Computed values

At the vdW-DF2 level, Cu4Hf3Si2 in P-62m, #189 shows a N(E) within ~0.4 eV of EF of 0.346 states/eV per atom. According to HSE, a neutral Pd-site vacancy (V_Pd) (site 5 of 5) in GaPd14Mn in P4/mmm, #123 (32-atom cell) has a N(E) within ~0.4 eV of EF of 0.514 states/eV per atom, a degree of spin polarisation around EF of -41.68 % and a largest local magnetic moment (spin contribution) of 4.459 μ_B. According to LDA, a neutral Zr vacancy (site 3 of 3) in Zr5P2S4 in R-3m (33-atom cell) has a N(E) within ~0.4 eV of EF of 0.456 states/eV per atom. According to r²SCAN, substitutional Cu on the vanadium site (Cu_V) (7-fold site) in V5Se4 in I4/m, #87 (1 in 15) has a N(E) within ~0.4 eV of EF of 0.680 states/eV per atom. At the HSE level, Mn substituting for Cu (5-fold site) in Sr2MgCu3As4 in C222 (1 in 9) shows a N(E) within ~0.4 eV of EF of 0.098 states/eV per atom, a total spin moment per cell of 4.514 μ_B and a largest local magnetic moment (spin contribution) of 4.147 μ_B. At the GGA-PBEsol level, substitutional Mo on the Ti site (Mo_Ti) in Co7Ti4Ge6 in Im-3m, #229 (1 in 8) shows a N(E) within ~0.4 eV of EF of 0.810 states/eV per atom, a degree of spin polarisation around EF of 1.38 %, a total spin moment per cell of 1.35 μ_B and a largest local magnetic moment (spin contribution) of 0.453 μ_B. According to r²SCAN, a neutral F-site vacancy (V_F) in OsCdF6 in R-3, #148 (32-atom cell) (remark: doubtful: the cells may differ in a second way, such as a distortion that only some of them made, so their differences needn't come from the stated change) has a N(E) within ~0.4 eV of EF of 0.125 states/eV per atom. According to GGA-PBEsol, a neutral Zn vacancy (5-fold site) in Ca3Cu3Zn8 in C2/m (28-atom cell) has a N(E) within ~0.4 eV of EF of 0.439 states/eV per atom. At the r²SCAN level, Ni3Co2Fe3B4 in Cm, #8 shows a N(E) within ~0.4 eV of EF of 0.557 states/eV per atom, a degree of spin polarisation around EF of -47.10 % and a largest local magnetic moment (spin contribution) of 2.509 μ_B. At the TASK level, substitutional Au on the Ag site (Au_Ag) in AgPdY2 in Fm-3m, #225 (1 in 8) shows a N(E) within ~0.4 eV of EF of 0.577 states/eV per atom. According to HSE, Cr substituting for Mn in B2 MnPd in Pm-3m (1 in 16) has a N(E) within ~0.4 eV of EF of 0.370 states/eV per atom, a degree of spin polarisation around EF of -1.36 %, a total spin moment per cell of 0.203 μ_B and a largest local magnetic moment (spin contribution) of 4.526 μ_B. At the GGA-PBEsol level, Pd2Ge in I4/mmm shows a N(E) within ~0.4 eV of EF of 0.348 states/eV per atom. At the vdW-DF3-opt2 level, substitutional Hf on the Nb site (Hf_Nb) in Ru5Nb2Ti3 in P-1, #2 (1 in 6) shows a N(E) within ~0.4 eV of EF of 0.714 states/eV per atom. According to GGA-PBEsol, substitutional B on the Ni site (B_Ni) in nickel aluminate in I4_1/amd, #141 (1 in 4) has a N(E) within ~0.4 eV of EF of 0.323 states/eV per atom, a degree of spin polarisation around EF of -99.95 %, a total spin moment per cell of 5 μ_B and a largest local magnetic moment (spin contribution) of 1.423 μ_B. According to optB88-vdW, Y substituting for Sn in δ-AuSn in P63/mmc (12.5% Y) has a N(E) within ~0.4 eV of EF of 0.395 states/eV per atom. At the vdW-DF-cx level, substitutional Mg on the Zn site (Mg_Zn) in ZnBa2Si3 in Fmmm, #69 (1 in 4) shows a N(E) within ~0.4 eV of EF of 0.438 states/eV per atom. According to optB88-vdW, Al3MgSr in I-4m2, #119 has a N(E) within ~0.4 eV of EF of 0.282 states/eV per atom. According to GGA-PBEsol, Zn substituting for Ga (next to 5 Ga) in BaCoGa6 in P4/mmm (16.7% Zn) has a N(E) within ~0.4 eV of EF of 0.562 states/eV per atom. At the GGA-PBEsol level, a neutral Mg vacancy in Mg3In in P63/mmc (24-atom cell) shows a N(E) within ~0.4 eV of EF of 0.402 states/eV per atom. According to r²SCAN+D3(BJ), neutral antisite S on the Se sublattice (S_Se) (site 3 of 4) in Pt2TaS2Se4 in Cm, #8 (27-atom cell) has a N(E) within ~0.4 eV of EF of 0.312 states/eV per atom. According to MS-B86bl, Zr4TiC5 in C2/m has a N(E) within ~0.4 eV of EF of 0.155 states/eV per atom. At the HISS level, YPdSn in P31m shows a N(E) within ~0.4 eV of EF of 0.305 states/eV per atom. At the GGA-PBEsol level, substitutional C on the N site (C_N) (site 4 of 4) in Mo7TiN8 in P-6m2, #187 (12.5% C) shows a N(E) within ~0.4 eV of EF of 0.442 states/eV per atom. At the GGA-PBEsol level, substitutional O on the F site (O_F) in AuSrF4 in I4/mcm, #140 (1 in 16) shows a N(E) within ~0.4 eV of EF of 0.354 states/eV per atom.